Simulation summary

| formula | system | theory | remark | binding energy of occupied level 19 (counted from the highest, with levels of like energy grouped) [eV] | binding energy of occupied level 20 (counted from the highest, with levels of like energy grouped) [eV] | binding energy of occupied level 21 (counted from the highest, with levels of like energy grouped) [eV] |
|---|---|---|---|---|---|---|
| gaseous RhMeF2 | name: difluoro(methyl)rhodium | G0W0@ωB97X-D3(BJ)//ωB97X-D3(BJ) | not checked against measurements | 23.2 | 35.0 | 35.6 |